Computed values

When the (100) surface of GaAl2P2N (Imm2) (7.2 Å film) is calculated with AM05 (remark: doubtful: it includes the strain energy of another functional's geometry), the surface energy per unit area is 0.9 J/m².
When the (010) surface of Ga3AlS6 (Cm) (5.5 Å film) is calculated with PBE+D3 (remark: doubtful: it includes the strain energy of another functional's geometry), the surface energy per unit area is 0.4 J/m².
When AlIn2Sb3 (100) (I-4m2) (4.5 Å thick) is calculated with WC (remark: doubtful: it includes the strain energy of another functional's geometry), the surface energy per unit area is 0.5 J/m².
We ran MACE-MPA-0 (machine-learned potential) on ordered PtGe0.5Si0.5 (010) (Pmc2_1) (6.0 Å thick) and found that its surface energy per unit area is 1.5 J/m².
We ran DFT-PBE on CaF2-type NiSi2 (110) (11.5 Å thick) and found that its surface energy per unit area is 1.1 J/m².
When Al3GaAsSb3 (11-20) (R3m) (4.3 Å thick) is calculated with DFT-PBE, the surface energy per unit area is 0.4 J/m².
When fluorite-type CuAl2 (110) (Fm-3m) (8.1 Å thick) is calculated with PBE+D4 (remark: doubtful: it includes the strain energy of another functional's geometry), the surface energy per unit area is 1.7 J/m².
When CdH2 (111) (Fm-3m) (14.6 Å thick) is calculated with PET-OMat-S (machine-learned potential) (remark: doubtful: the cells may differ in a second way, such as a distortion that only some of them made, so their differences needn't come from the stated change), the surface energy per unit area is 0.0 J/m².